DFT results

Sn2SiGeO8 (space group Pmmm)
functional: HSE06@PBE
theoretical band gap: 2.89 eV

HfTiGe2O8 (space group Pm)
functional: DFT (PBEsol)
density: 4.054 g/cm³
mean distance to the nearest neighbour: 1.825 Å
lattice constant a: 6.040 Å
lattice constant b: 3.785 Å
lattice constant c: 8.950 Å
β of the conventional cell: 90.04 °

Li2Ga2AlGe (space group P1)
functional: DFT (PBEsol)
theoretical band gap: 0.00 eV

Ag(10-11) surface (space group R-3m), 7.4 Å film
functional: DFT (LDA)
remark: doubtful: it includes the strain energy of another functional's geometry
surface energy: 1.18 J/m²
expt.: Ag (Fm-3m): mean surface energy = 1.14 J/m²